Computed values

Within TASK on r²SCAN+rVV10 geometries, a tetragonal BaTiO3(001) thin film (space group P4mm) with platinum (001) top and bottom electrodes shorted together (film of 17 cation planes ending in TiO2, fcc Pt taking the film's in-plane lattice, abrupt single-domain model, one complete Al layer replacing the outermost cations at the top interface, top interface at the head of P) (remark: not checked against measurements; carriers spilled into the film in r2SCAN+rVV10, so barriers and fields reflect a pinned band edge, not the interface) is found to have an out-of-plane electric field E_z inside the film (negative if antiparallel to P) of -2.2 MV/cm.